Calculated properties

- 2H-MoTe₂ (space group P63/mmc) doped with 1.6×10²¹ cm⁻³ sulfur occupying 6.25% of the tellurium sites, layered bulk crystal, periodic neutral dopants, pristine r2SCAN+rVV10 cell, no SOC: TASK on r2SCAN+rVV10 geometries (remark: not checked against measurements) ratio of free-carrier concentration in the host bands to dopant concentration 0.00
- hydroxylated wurtzite ZnO(0001), with 5.6 bridging OH per nm², Cl atom (in AlCl2; bonded to Al, and to Zn of the surface) of reacted AlCl3 (split into AlCl2 (on O and Zn) and Cl (on Zn)), coverage 0.92 per nm²: HSE06 ΔSCF on r2SCAN+rVV10 geometries (remark: its lab check passed, but had no case like this; the slab has an unscreened polarization field; the slab's own field lowers the top's lines by roughly 0.2 eV against the substrate's; other products may be lower) Cl 2p3/2 core-level binding energy (CLBE, from the surface's pre-adsorption vacuum level, aligned to one measured peak) 202.77 eV
- chlorinated α-Al2O3(0001), with 5.1 terminal Cl and 5.1 bridging OH per nm², recoil ejection of AlCl from the surface, kick along the outward normal to the group fragment of 1 Al and 1 Cl as a whole, which has 3 Al-O bonds to the surface and whose Al lies 2.09 Å below the highest atom, 1.37 nm² cell at 0 K, one trajectory after a recoil of 20.64 eV: r2SCAN molecular dynamics force pulling the fragment of 1 Al and 1 Cl back (at 6.78 fs) 6.40 eV/Å, force pulling the fragment of 1 Al and 1 Cl back (at 13.74 fs) 7.80 eV/Å, force pulling the fragment of 1 Al and 1 Cl back (at 21.14 fs) 7.39 eV/Å, force pulling the fragment of 1 Al and 1 Cl back (at 30.76 fs) 4.48 eV/Å, force pulling the fragment of 1 Al and 1 Cl back (at 41.26 fs) 2.21 eV/Å, force pulling the fragment of 1 Al and 1 Cl back (at 53.26 fs) 1.02 eV/Å
- [La(C₂H₄NO₂)₂(H₂O)₅]⁺ dissolved in water, capped square antiprismatic, singlet, ligand bound by 2 amine N and 2 carboxyl O; ligand, in any protonation state: glycinate: B3LYP-D4/C-PCM with no outer waters shortest La–O(carboxyl) bond length 2.528 Å, longest La–O(carboxyl) bond length 2.534 Å, shortest La–amine N bond distance 2.712 Å, d_max(La–N_amine) 2.722 Å, shortest La–Ow bond distance 2.681 Å, longest La–water bond distance 2.711 Å
- 4H-SiC in P63mc, P on Si's site next to a vacancy of C, on the quasi-cubic site of C and the quasi-cubic site of Si, net spin 0 μB at charge +1 and 1 μB at charge 0, in a metastable form at charge +1: HISS (remark: such values missed their lab check) lattice relaxation energy in charge state +1, starting from the relaxed structure of charge state 0 0.59 eV, HR factor, q = +1, starting at the q = 0 geometry 14, effective mode energy in charge state +1, one-dimensional +1/0 configuration coordinate 37 meV, lattice relaxation energy in charge state 0, starting from the relaxed structure of charge state +1 0.58 eV, HR factor, q = 0, starting at the q = +1 geometry 13, effective mode energy in charge state 0, one-dimensional +1/0 configuration coordinate 40 meV
- interstitial H near the Si₂N₂O/Si(001) interface, EF at the VBM of Si, vs. H₂ molecules, 0.5 Å into the Si from interface 1, bonded to 1 Si (charge +1) and 1 Si (charge -1): r²SCAN (remark: one site in one model; not checked against measurements) E_f (q = 0) 0.88 eV
- m-HfO₂, calcium on the hafnium site adjacent to sulfur on the oxygen site, q = 0, 3-fold coordinated O site, host O–Hf bond lengths 2.04–2.14 Å: r²SCAN (remark: such values missed their lab check, which had only other elements) Hf 4f binding-energy shift from the defect-free crystal in the initial-state approximation (average of 2 atoms 2.6 Å from the defect center) 0.01 eV, initial-state shift in Hf 4f core-electron binding energy (ΔCEBE) from its perfect-crystal value, for a single atom 3.4 Å from the defect center 0.01 eV, initial-state shift in Hf 4f core-electron binding energy (ΔCEBE) from its perfect-crystal value, for a single atom 4.7 Å from the defect center -0.25 eV
- the aqueous cleavage of the Si-C bond of Si(OH)F2-CH2SiH3 (a cluster model of SiC or SiCO) by two HF, 3 further explicit waters, etchant at 1 mol/L, its parts already together, associative path: LC-ωPBE-D3(BJ)/SMD//B3LYP-D4 (remark: this method missed its lab check) ΔGPC relative to isolated reactants (T = 25 °C) -80.2 kJ/mol